Simulation summary

We ran r²SCAN on Sr2Pt [Fm-3m] and found that its volume is 33 Å³ per atom.